First-principles data

Compound & Symmetry & Functional & Raman shift of the most intense peak [cm-1] & Raman efficiency of the most intense line above 50 cm⁻¹ [10⁻⁹ per cm and steradian] & Total Raman scattering efficiency above 50 cm⁻¹ (excluding LO modes) [10⁻⁹ per cm and steradian] & Raman peak area ratio A$_{strongest}$/A$_{total}$ for non-LO modes above 50 cm⁻¹ [%] & Maximum phonon frequency ω$_{max}$ at the Gamma point (no NAC) [cm-1] \\
\hline
CsK$_{2}$CuSi$_{4}$ & Ama2 & r²SCAN & 493 & 2071.5 & 7493.1 & 28 & 493 \\
Na$_{2}$MgGeO$_{4}$ & Pc & r²SCAN & 772 & 39.2 & 100.5 & 39 & 788 \\
marcasite-type RuAs2 & Pnnm & r²SCAN+rVV10 & 152 & 2244.6 & 6647.5 & 34 & 306 \\